Computed values

Ca₃YO₄ [#221] was studied in r2SCAN, where its volume equals 13.7 Å³/atom.